First-principles data

crystal	space group	system	theory	remark	result
GaBNAs	P-6m2, No. 187	+0.5% biaxial strain in the (0001) plane	B3PW91	-	calculated bandgap energy 0.88 eV
ordered Cd0.5Zn0.5S	P63mc, No. 186	-	HSE06	-	calculated bandgap energy 2.31 eV
Pt2Sn3S8Se2	P3m1, No. 156	-1.5% uniaxial strain along [11-20], other dimensions held	DD-r²SCANH	-	calculated minimum direct energy gap 2.182 eV
ScAgMgTe3	Cm, No. 8	-	PET-OMat-S (machine-learned potential)	-	cell volume per atom 34.7 Å3/atom
RbKSiF2Cl4	Cm, No. 8	-	SevenNet-0 (machine-learned potential)	-	formation enthalpy -2.10 eV atom⁻¹
SrLaGa4	I-4m2	-	r²SCAN+D3(BJ)	-	N(E) within ~0.2 eV of E_F 0.672 states/eV per atom
NbV4W	F-43m	-	MACE-MPA-0 (machine-learned potential)	-	bulk modulus K 214 GPa
ordered CrTe1.25Se0.75	R3, No. 146	-	SevenNet-0 (machine-learned potential)	-	bulk modulus K 46 GPa
Si6GeCSn4	C2, No. 5	+2.4% biaxial strain in the (001) plane	HSE06	-	cell volume per atom 23.2 Å3/atom
NiPtO4	C2/m, No. 12	-	PBEsol+DMFT	-	maximum long-time d-shell magnetic moment in the paramagnetic phase 0.068 μB; largest equal-time local magnetic moment of any d shell 1.218 μB
Ga4Cu2Fe	I4/mmm, No. 139	-	PBEsol	-	lowest zone-center optical phonon frequency (negative if imaginary) 73.09 1/cm
CdZn3O4	P-4m2	+1% uniaxial strain along [001]	MACE-MPA-0 (machine-learned potential)	-	cell volume per atom 13.5 Å3/atom
NiIrBa2O6	Fm-3m, No. 225	+1% biaxial strain in the (001) plane	HSE06	doubtful: two programs disagree under PBEsol	mean biaxial stress (tension positive) 2.074 GPa
Zn3Hg4CdS8	P3m1, No. 156	-	OFR2	-	formation enthalpy -0.50 eV atom⁻¹
Zr2N2O	I4/mmm, No. 139	-	PBEsol	-	formation enthalpy -2.23 eV atom⁻¹
α′-Ag3In	Pm-3m	-	PBEsol	-	N(E) within ~0.4 eV of E_F 0.302 states/eV per atom
AuNaHPS4	P1, No. 1	-	optPBE-vdW	doubtful: the cell and its end members may not have kept one structure	ΔH_mix relative to Au2HPS4 (P1) and Na2HPS4 (P1) -5.674 meV per atom
Sn2ZrSe6	P-3m1, No. 164	-	r²SCAN-L	-	CBM effective mass 0.46 mₑ
Sr2SbCl	R-3m, No. 166	-	RPA@r²SCAN	-	formation enthalpy -1.76 eV atom⁻¹
Zn2Ca2S3Se	Pm, No. 6	-	r2SCAN	-	formation enthalpy -1.52 eV atom⁻¹
MoWTi2Si4	Pmm2	-	HISS	-	calculated bandgap energy 0.00 eV
Rh2TiHfBa2Sb4	C222, No. 21	-	PET-OMAD-S (machine-learned potential)	-	formation enthalpy -0.70 eV atom⁻¹
SnH	R-3m	-	rev-vdW-DF2	-	cell volume per atom 19.7 Å3/atom
ZrTa2TiB4	Pmm2	-	r2SCAN	-	electron-phonon resistivity at 300 K 15.1 uOhm cm